Simulation summary

PBEsol with a finer k-mesh on r2SCAN+rVV10 geometries gives an orthorhombic (Pca2_1) Hf$_{0.5}$Zr$_{0.5}$O$_{2}$(001) ferroelectric capacitor with Mo(110) electrodes at zero bias (8 cation planes thick, ordered alloy, bcc Mo strained to fit the film, abrupt single-domain model, polarization counted from cubic fluorite, with 1/2 O removed and 1/2 F added for each outermost cation at its top interface, polarized toward the top interface) (remark: the same calculation in HSE06 missed its lab check) an n-type Schottky barrier with polarisation pointing away from the interface of 1.43 eV, an electron injection barrier at the electrode to which the polarization points of 1.28 eV, a p-type Schottky barrier with polarisation pointing away from the interface of 2.61 eV and a hole barrier Φ$_{h}$ at the interface with positive bound polarization charge of 2.76 eV.
TASK on r2SCAN+rVV10 geometries predicts that a zero-bias (short-circuit) capacitor with W(110) contacts on both sides of a P21/c Hf$_{0.5}$Zr$_{0.5}$O$_{2}$(001) layer (8 cation planes thick, ordered alloy, clamped to the polar phase's lattice, twofold axis a along the polar phase's long axis, bcc W strained to fit the film, abrupt single-domain model) (remark: the same calculation in HSE06 missed its lab check) has a two-interface average electron barrier Φ$_{e}$ of 1.44 eV and a hole barrier height averaged over both interfaces of 3.67 eV.
spin-polarized r2SCAN+rVV10 on geometries relaxed without spin predicts that a shorted capacitor of tetragonal (P4mm) BaTiO3 (001) between RuO2-ended SrRuO3(001) electrodes (17 cation planes thick, ending in BaO, cubic perovskite SrRuO3 strained to fit the film, abrupt single-domain model, with La in place of all the outermost cations at its top interface, polarized away from the top interface) (remark: the same calculation in HSE06 missed its lab check; sensitive to spin; a band edge is near the Fermi level in r2SCAN+rVV10, so carriers may spill into the film) has an n-type Schottky barrier with polarisation pointing away from the interface of 0.15 eV, an electron injection barrier at the electrode to which the polarization points of 0.12 eV, a p-type Schottky barrier with polarisation pointing away from the interface of 2.07 eV and a hole barrier Φ$_{h}$ at the interface with positive bound polarization charge of 2.10 eV.